{"compound": "gaseous In(CF3)2", "system": "name: bis(trifluoromethyl)indium", "method": "ωB97M-V without VV10//ωB97X-D3(BJ)", "permanent dipole moment (PDM) [D]": 2.96}
{"compound": "pseudomorphic lead on a single layer of WSe₂", "system": "1-ML overlayer", "method": "r2SCAN+rVV10", "electronic work function (EWF) [eV]": 4.22, "shortest interfacial bond length to substrate Se [Å]": 3.53, "Bader charge per atom in the first layer [e]": 0.05, "magnitude of the Hirshfeld spin moment per top-layer atom [μ_B]": 0.00}
{"compound": "bare Mo(110) slab", "system": "reaction [C4H9S]* + Mo(MeCp)(CO)2(NO) → [C4H9S]Mo(MeCp)(CO)(NO)* + CO (Mo(MeCp)(CO)2(NO) = dicarbonyl(methylcyclopentadienyl)(nitrosyl)molybdenum) at a full inhibitor layer of butanethiol (bound by BuSH → C4H9S* + ½ H2; 5.9 per nm²), less one molecule per cell,, in-plane cell area 1.54 nm², pressure of the gas 10 Pa", "method": "transition-state theory on optB88-vdW//r2SCAN+rVV10", "remark": "not checked against measurements; from a constrained structure, not a true saddle; other bonds change too; the top may be a constrained point on the way into the layer; with estimated vibrations", "log10(r_net / s⁻¹) per site at 150 °C, competing reactions neglected": -22.5, "log10(r_net / s⁻¹) per site at 250 °C, competing reactions neglected": -19.0, "log10(r_net / s⁻¹) per site at 350 °C, competing reactions neglected": -16.7}
{"compound": "benzaldehyde adsorbed on hydroxylated monoclinic ZrO2(-111), with 4.5 bridging OH per nm²", "system": "molecular adsorption, coverage 0.75 nm⁻²", "method": "r2SCAN+rVV10", "remark": "not checked against measurements; a bond of the surface opens", "ΔE_ads (negative means binding) [eV]": -1.42}
{"compound": "a-InGaZnO (In:Ga:Zn = 2:2:1)", "system": "Zn atom (bonded to 4 O at 1.91 to 2.05 Å), pristine, quenched model 4", "method": "r2SCAN meta-GGA", "remark": "such values missed their lab check; a learned potential made the glass", "⁶⁷Zn quadrupole coupling constant (C_Q) [MHz]": -17.6, "η (EFG)": 0.63}
{"compound": "the second transition state in the aqueous cleavage of the Ge-Sn bond of GeH2(OH)-SnH3 (a cluster model of GeSn) by OH⁻", "system": "3 further explicit waters, etchant at 1 mol/L, direct path with no adduct; at this point: H transfer", "method": "B3LYP-D4/C-PCM", "interatomic distance r(Ge-Sn) for the bond to the departing group [Å]": 4.181, "magnitude of the unstable-mode frequency [cm⁻¹]": 1004}
{"compound": "acetic acid adsorbed on GaN(0001), with NH2 on three in four of the top Ga atoms and NH3 on the rest", "system": "coverage 0.95 per nm², intact", "method": "r2SCAN+rVV10", "remark": "the slab has an unscreened polarization field; at best metastable, as a reacted form is lower in r2SCAN+rVV10", "E_def(surface) [eV]": 0.13, "adsorbate strain energy (distortion/interaction analysis) [eV]": 0.11, "adsorbate-surface interaction energy E_int at the adsorbed geometry [eV]": -0.89, "ΔEc,nl on adsorption (nonlocal dispersion term) [eV]": -0.18}
{"compound": "the reaction CH2CNCH* → CH2CNC* + H* on Ir(111)", "method": "RPBE//rev-vdW-DF2", "intrinsic activation energy of the surface step, from the adsorbed reactant [eV]": 0.80}
{"compound": "a regular Si-O bond near the interface of amorphous La2O3 on amorphous SiO2", "system": "2.7 Å into the amorphous SiO2 from interface 1, total charge 0, reaction: Si-O + a free H atom → Si• + H-O", "method": "HSE06 hybrid DFT", "remark": "one path at one site in one model; an end point may not be fully relaxed; may include a change elsewhere in the stack; more than one step, with one saddle converged; not checked against measurements", "energy of the transition state relative to the neutral site alone and a free H atom [eV]": 0.35}
{"compound": "HfZrO4", "space_group": "Pc", "system": "In migration by the interstitial mechanism, an ordered alloy, path: the lowest for long-range travel along one line, charge +1", "method": "DFT (PBEsol)", "remark": "a rival form or path lies close; not checked against measurements", "lowest principal value of the elastic dipole difference, saddle point minus orientation-averaged ground state (positive = expansive) [eV]": -0.4, "middle principal value of the elastic dipole difference between the transition state and the orientational average of the ground state, positive for expansion [eV]": 3.1, "largest principal value of the saddle-point elastic dipole tensor relative to the orientationally averaged ground-state dipole tensor (positive for lattice expansion) [eV]": 17.1}
{"compound": "ZnO (wurtzite), Be content 8.33% of cation sites", "system": "(0001) thin film under -1% biaxial strain, one quasirandom Zn₄₄Be₄O₄₈ supercell", "method": "r2SCAN meta-GGA", "remark": "not checked against measurements", "kt^2 [%]": 5.4}
{"compound": "Si₂₇C₁₈O₄₅H₅₄ model of organosilicate glass (SiCOH) with a methyl-to-silicon ratio of 2:3", "system": "reaction Si-CH3 + NH3 → Si-NH2 + CH4 of one molecule with one Si-CH3 bond, at a typical Si–C linkage of 1.83 Å, target Si bonded to 3 O and 1 C, leaving C to 3 H and 1 Si, with Si–C–X angles of 108°, 111° and 113°", "method": "r2SCAN on r2SCAN+rVV10 geometries", "remark": "barely checked against measurements; the glass is a bond-switching model; probably about 0.2 eV too low, to judge by coupled cluster on molecules", "E(TS) − E(free molecule) − E(empty glass) [eV]": 2.47, "barrier to reaction from the molecule's energetically most favourable state beside the bond [eV]": 2.55}
{"compound": "F_O defect in a-In-Ga-Zn-O with a cation ratio of In:Ga:Zn = 4:1:1", "system": "O site with original O–In bond lengths of 2.12, 2.15, 2.17 and 2.20 Å, EF at the CBM, referenced to ½F₂ and ½O₂", "method": "r2SCAN meta-GGA", "remark": "a learned potential made the glass; not checked against measurements; one site in one model; in a larger cell the conduction band may take its electrons; includes a lasting rearrangement of the glass", "formation energy of the defect in the -1 charge state [eV]": 1.21}
{"compound": "a-InGaZnO (In:Ga:Zn = 1:2:1)", "system": "O atom (bonded to 2 In and 1 Ga; 3.50 Å from the defect) at interstitial H (charge +1; as a hydroxyl; nearest metals In at 2.7 Å, Ga at 2.9 Å, In at 2.9 Å, Ga at 3.2 Å and Ga at 3.3 Å)", "method": "r2SCAN meta-GGA", "remark": "such values missed their lab check; a learned potential made the glass; includes a lasting rearrangement of the glass", "¹⁷O quadrupolar coupling constant C_Q [MHz]": -4.27, "η (EFG)": 0.64}
{"compound": "HF adsorption complex on clean Nb(110)", "system": "molecular adsorption, coverage 0.81 nm⁻²", "method": "r2SCAN+rVV10", "remark": "at best metastable, as a reacted form is lower in r2SCAN+rVV10", "E_def(surface) [eV]": 0.06, "adsorbate strain energy (distortion/interaction analysis) [eV]": 0.08, "adsorbate-surface interaction energy E_int at the adsorbed geometry [eV]": -0.56, "ΔEc,nl on adsorption (nonlocal dispersion term) [eV]": -0.09, "ΔZPVE upon adsorption [eV]": 0.00, "highest normal-mode wavenumber of the adsorbate in the harmonic approximation [cm⁻¹]": 2941}
{"compound": "gaseous Al(EtCp)Me", "system": "name: (ethylcyclopentadienyl)(methyl)aluminium", "method": "ωB97X-D3(BJ)", "zero-point energy [eV]": 4.804}
{"compound": "bare W(110)", "system": "MoCl5 adsorbed on a full inhibitor layer of 1,3-diisopropylimidazol-2-ylidene (bound by IiPr → C9H15N2* + ½ H2; 1.3 per nm²), 1.48 nm² cell, gas at 10 Pa", "method": "transition-state theory on r2SCAN+rVV10", "remark": "not checked against measurements; the inhibitors move aside, over an unknown barrier; with estimated vibrations", "log10 θeq of the intact molecule at 400 °C, neglecting reactions": 0.0}
{"compound": "hydrogenated amorphous silicon nitride (SiN:H) with 20% H (modelled as Si44N62H26)", "system": "one Ar atom, at one cell's lowest site, centred 3.26 Å from the nearest atom of the undisturbed glass, closest contact Ar to H 3.26 Å", "method": "rev-vdW-DF2 on r2SCAN+rVV10 geometries", "remark": "not checked against measurements; the glass is a bond-switching model", "incorporation energy E_inc (free-gas reference, negative means bound) [eV]": -0.30}
{"compound": "amorphous-phase HfF₄", "system": "ligand transfer F* + Hhfac → hfac* + HF, which hands hfac to a top Hf atom (originally bonded to 6 F), 1.39 nm² surface cell", "method": "rev-vdW-DF2//r2SCAN+rVV10", "remark": "not checked against measurements; one site of one small amorphous model; the product has a lower form", "overall reaction energy, separated reactants to separated products [eV]": 0.72, "energy of the desorbed gaseous product relative to its adsorbed state [eV]": 0.39}
{"compound": "cubic NiSi₂ (nickel disilicide)", "space_group": "Fm3̄m", "system": "freestanding [100]-oriented nanowire, 0.43 nm in diameter,, modeled as a periodic Ni₂Si₄ cell of 6 atoms", "method": "RPBE on rescaled r2SCAN geometries", "remark": "not checked against measurements; partly reconstructed from the ideal cut", "formation energy per atom relative to the parent bulk crystal at 0 K [eV atom⁻¹]": 1.088, "excess energy per unit nominal surface area at 0 K [J m⁻²]": 1.39}
{"compound": "Sc-doped layered hexagonal AlN (33.3% of cation sites, layers held flat)", "system": "epitaxially strained to the (0001) plane of the wurtzite phase at +1% biaxial strain, single Al₃₂Sc₁₆N₄₈ SQS", "method": "r2SCAN+rVV10", "remark": "not checked against measurements", "lattice parameter a [Å]": 3.294, "c lattice parameter [Å]": 4.437}
{"compound": "gas-phase reaction TaCl3(OiPr)2 → TaCl2(OiPr)2 + Cl", "method": "PBE0-D3(BJ)", "DH_298 (bond dissociation enthalpy) [kJ/mol]": 405.7, "reaction entropy at a temperature of 298 K and a pressure of 1 bar [J/(mol K)]": 150}
{"compound": "the gas-phase dissociative ionization e⁻ + AlMe(acac) → AlMe + acac⁺ (rearranged) + 2 e⁻", "system": "acac: acetylacetonato", "method": "B2GP-PLYP-D3(BJ)//ωB97X-D3(BJ)", "remark": "not checked against measurements", "thermochemical threshold at 0 K [eV]": 12.49}
{"compound": "hydrogenated amorphous silicon carbonitride (a-SiCN:H, 21 at.% H, Si₄₆N₃₂C₂₆H₂₈ cell)", "system": "one H2 molecule, bottleneck of one supercell, Si8C4N4 ring, centered 1.62 Å from the nearest atom of the pristine host, shortest guest–host distance 1.57 Å for H···H", "method": "r2SCAN+rVV10", "remark": "the glass is a bond-switching model; for the intact gas, which may also react with the glass", "length of the jump through the saddle point [Å]": 6.0, "max net atomic shift over the hop (glass atoms only) [Å]": 0.1, "saddle-point energy of that single hop relative to its higher-energy endpoint (lower-precision settings) [eV]": 0.26, "single-jump Ea from the more stable side (coarser settings) [eV]": 0.74}
{"compound": "transition state of the gas-phase oxidative addition MoCp2 + CH3OH → MoH(CH3O)Cp2", "system": "on the singlet surface", "method": "ωB97X-D3(BJ)", "abs(ν_imag) [cm⁻¹]": 1335, "sum of Hirshfeld charges on the atoms of the first reactant [e]": 0.17}
{"compound": "gas-phase abstraction Si(CH3)3(N(CH3)2) + H → Si(CH3)3(N(CH2)(CH3)) + H2", "method": "r2SCAN-D4//ωB97X-D3(BJ)", "reaction enthalpy ΔHr (298 K) [kJ/mol]": -68.2}
{"compound": "Si–C bond cleavage by HF in the low-k organosilicate cluster model Si(OSiH₃)₂(OH)-CH₃ in aqueous solution", "system": "extra explicit waters: 3, etchant: 1 M, mechanism: associative, path: alternative to the lowest found", "method": "ωB97M-V/SMD//B3LYP-D4", "remark": "this method missed its lab check", "maximum Gibbs energy rise from the reactants or any minimum to a later transition state at 25 °C [kJ/mol]": 174.1}
{"compound": "single Mo atom on S-deficient freestanding monolayer 1T-PtS₂, with a closest pair of S atoms removed from the top and bottom surfaces", "system": "at its energetically most favourable site", "method": "r2SCAN+rVV10", "remark": "a lower state that displaces an atom of the sheet isn't counted", "atom-to-midplane distance of the sheet [Å]": 0.58, "electrons lost by Mo according to Bader charge analysis [e]": 1.27, "Hirshfeld spin moment of Mo [μ_B]": 1.50, "N↑ − N↓ [μ_B]": 2, "d_min(Mo–S) [Å]": 2.27, "d_min(Mo–Pt) [Å]": 2.38}
{"compound": "Si(100)-(2×1):Cl with one Cl on each dimer atom", "system": "etch step (*Si)SiCl3 + Cl(g) → *Si• + SiCl4(g) (Cl• breaking the last Si-Si back bond; once the site has reacted with 2 Cl2; Ge in place of one of the site's Si neighbours), 1.18 nm² surface cell", "method": "rev-vdW-DF2//r2SCAN+rVV10", "remark": "r2SCAN+rVV10 missed its lab check on barriers; a lower path may exist; includes the strain of a crowded layer; semilocal DFT tends to lower or remove radicals' barriers", "forward activation barrier starting from the adsorbed reactant [eV]": 0.36, "barrier for the reverse step, starting from the adsorbed products [eV]": 4.44}
{"compound": "β-Ga2O3", "space_group": "C2/m", "system": "Zn on Ga's site, charge 0, spin 1/2, on the Ga site with 4 O at a mean 1.84 Å, about Cs symmetry, nucleus: Zn with 4 O at 1.89 to 2.02 Å, part of the defect, 2.02 Å from the atom with the most spin", "method": "DD-PBE0 on HSE06 geometries", "⁶⁷Zn electric quadrupole coupling e²qQ/h [MHz]": 27.6, "spin-up minus spin-down electron count in the atom's Voronoi cell [electrons]": 0.013}
{"compound": "gas-phase dissociative ionization e⁻ + OiPr → iPr⁺ + O + 2 e⁻", "system": "parent molecule: isopropoxyl radical", "method": "CCSD(T)//ωB97X-D3(BJ)", "remark": "not checked against measurements", "thermochemical threshold at 0 K [eV]": 11.28}
{"compound": "gas-phase reaction Ga(EtCp) → Ga + EtCp", "method": "a collision-limit estimate on ωB97M-V//PBE0-D3(BJ)", "remark": "not checked against measurements", "log10 of the upper-bound first-order rate constant (s⁻¹) in the high-pressure limit at 200 °C": -20.4, "log10 of the upper-bound first-order rate constant (s⁻¹) in the high-pressure limit at 300 °C": -13.8, "log10 of the upper-bound first-order rate constant (s⁻¹) in the high-pressure limit at 400 °C": -9.2}